* wurtzite GaN in P63mc, B on Ga's site next to In on Ga's site, charge +1, spin 1/2, about C1 symmetry, nucleus: In with 4 N at 2.09 to 2.16 Å, part of the defect, 3.83 Å from the atom with the most spin: PBEsol on HSE06 geometries (remark: the isotropic part lacks core polarization) isotropic part of the ¹¹⁵In hyperfine interaction -6.22 MHz, b(¹¹⁵In) (A∥ = a + 2b) -0.02 MHz
* metathesis reaction Mo(CH₃)F₅ + Al(CH₃)₃ → Mo(CH₃)₂F₄ + Al(CH₃)₂F in the gas phase: transition-state theory with Eckart tunneling on PW6B95-D3(BJ)//ωB97X-D3(BJ) (ωB97X-V for some structures) (remark: not checked against measurements; overstated, as the saddle lies below the reactants) log₁₀ of the second-order rate constant (cm³ molecule⁻¹ s⁻¹) in the infinite-pressure limit at 100 °C -9.9, log₁₀ of the second-order rate constant (cm³ molecule⁻¹ s⁻¹) in the infinite-pressure limit at 200 °C -10.9, log₁₀ of the second-order rate constant (cm³ molecule⁻¹ s⁻¹) in the infinite-pressure limit at 300 °C -11.6, log₁₀ of the second-order rate constant (cm³ molecule⁻¹ s⁻¹) in the infinite-pressure limit at 400 °C -12.1
* Al substituting for Si at the (131) twin boundary in C54 TiSi₂, 1.37 solute atoms nm⁻², cell setting with a shortest and c longest: LAK + Landauer transport (remark: the same calculation in r2SCAN missed its lab check on pure metals' clean boundaries; may not be converged) segregation-induced change in GB specific resistance -0.21 fΩ m², area-specific resistance 1.70 fΩ m², 1 − T̄ (T̄ = mean electron transmission probability) 51.6 %, Landauer conductance per unit area 0.3042 ×10¹⁵ S/m²
* MgZn₇Se₈ in F4̄3m, Taᵢ defect, ordered phase of the alloy: HSE06 (remark: a lower state may be missing; this method missed its lab check on levels) emission FWHM at room temperature for electron capture in charge state +3 0.27 eV
* fluorinated α-Al₂O₃(0001) with 10.2 F/nm², reaction Al* + N2H4(g) → Al(N2H4)* at a top Al atom (originally bonded to 3 F and 3 O), rebuilt surface, 1.37 nm² simulation cell: HSE06-D3(BJ)//r2SCAN+rVV10 (remark: not checked against measurements; the surface has many rebuilt forms, and lower ones may exist) ligand-uptake reaction energy -2.67 eV
* near-interface O vacancy with 2 N substituted for 2 O beside it, for amorphous HfO₂ on amorphous In₃GaZn₂O₈, depth in a-In₃GaZn₂O₈ = 0.5 Å, relative to interface 1: HISS (remark: one site in one model; one charge is only metastable; the glass itself may hold the carrier; involves a charge at which two N have bonded as N2 or its anion; the defect moves or rebonds away from this site; a nearby site is lower; a lower state of another sort isn't counted; the same calculation in HSE06 missed its lab check) E(+5/+4) − EV, with EV of amorphous In₃GaZn₂O₈ 3.80 eV
* HfZrO4 in Pc, Sr on Hf's site next to a vacancy of O, an ordered alloy, in its lowest form at each charge: r²SCAN (remark: not checked against measurements) (2−/−) CTL above the VBM 4.02 eV, shift per unit pressure of the (-1/-2) defect level measured from the valence band edge, ET − EV 9 meV/GPa, pressure derivative of the (-1/-2) level depth below the conduction-band minimum 4 meV/GPa
* zincblende gallium(III) antimonide in F4̄3m, V_{Sb}–Zn_{Ga} pair, lowest-energy configuration for each charge state: HSE06 (remark: not checked against measurements) defect relaxation volume for q = 0 -14.7 Å3, lower bound over defect orientations of the formation energy change per unit tensile biaxial strain in the (001) plane, defect charge 0 24 meV/%, (dE_f/dε_∥)_max over orientations, (001) biaxial strain, tension positive, q = 0 122 meV/%, strain derivative of the defect formation energy for uniaxial stress along [110] (tensile strain positive), charge state 0, minimum over defect orientations 3 meV/%, rate of change of the formation energy with uniaxial-stress tensile strain along [110], q = 0, highest value over orientations 115 meV/%